## the reaction MoF2* → MoF* + F* on Mo(110)
optB88-vdW//rev-vdW-DF2 results
remark: this method puts whole depositions too far uphill
reaction energy (each species adsorbed separately): 0.30 eV